First-principles data

At the DFT-PBEsol level, ordered InAs0.4Sb0.6 [C2/m, monoclinic] shows a density of states N(E) averaged over approximately E_F ± 0.4 eV of 0.531 states/eV per atom. At the hybrid DFT (HSE06) level, the B_O defect in strontium lanthanum aluminum oxide SrLa2AlO [P2/m, monoclinic] (1-in-6 replacement) shows a density of states N(E) averaged over approximately E_F ± 0.4 eV of 0.370 states/eV per atom. At the BEEF-vdW level, L12 TiIr3 [Pm-3m] shows a density of states N(E) averaged over approximately E_F ± 0.4 eV of 0.747 states/eV per atom. According to DFT-PBEsol, the Va_Au^{×} defect (next to 6 In and 3 Y) in YAuIn intermetallic [P31m, trigonal] (27-atom simulation cell) has a density of states N(E) averaged over approximately E_F ± 0.4 eV of 0.469 states/eV per atom.